First-principles data

the reaction CF3CHO* → CF3CO* + H* on Ir(111) precovered with 2.9 I per nm², 1.03 nm² cell by harmonic transition-state theory on rev-vdW-DF2 (remark: this method missed its lab check on clean surfaces' barriers; only an estimate, as no saddle converged) => decadic logarithm of the forward rate coefficient in s⁻¹ at 200 °C 12.9, decadic logarithm of the forward rate coefficient in s⁻¹ at 300 °C 12.9, decadic logarithm of the forward rate coefficient in s⁻¹ at 400 °C 12.9, log10 of the reverse rate coefficient in s⁻¹ per surface site at 300 °C, for unit coverages of the reacting species 7.3
reaction Ru(C2H5)Cp(CO)* → Ru(C2H5)(CO)* + (Cp)* on Ru(10-15) by harmonic transition-state theory on rev-vdW-DF2 (remark: this method missed its lab check on barriers; an adsorbate's ring lies on the surface, and has nearly left its metal; the barrier may be too low, as DFT didn't follow the whole path; the barrier may be far too high, as the path may not begin at the reactant's lowest pose) => decadic logarithm of the forward rate coefficient in s⁻¹ at 200 °C 7.9, decadic logarithm of the forward rate coefficient in s⁻¹ at 300 °C 8.8, decadic logarithm of the forward rate coefficient in s⁻¹ at 400 °C 9.4
dissociation of adsorbed CH3CH(CH3)OH into adsorbed CH3CH(CH2)OH and H on CH2CHCH2-precovered Rh(111) (3.0 CH2CHCH2 per nm²), 1.01 nm² of surface per periodic cell by harmonic transition-state theory on r²SCAN+rVV10//rev-vdW-DF2 (remark: the same calculation in rev-vdW-DF2 missed its lab check on clean surfaces' barriers; the slab's lower magnetic state isn't used; may be too fast, as any rise to the separated fragments isn't counted) => decadic logarithm of the forward rate coefficient in s⁻¹ at 200 °C 5.4, decadic logarithm of the forward rate coefficient in s⁻¹ at 300 °C 6.6, decadic logarithm of the forward rate coefficient in s⁻¹ at 400 °C 7.4